Simulation summary

compound	symmetry	system	theory	surface energy [J/m²]
Ti6ON2	P42/mnm	(111) surface	DFT (r2SCAN)	2.48
D8m V5Si3	-	(101) surface plane	DFT-PBEsol	2.61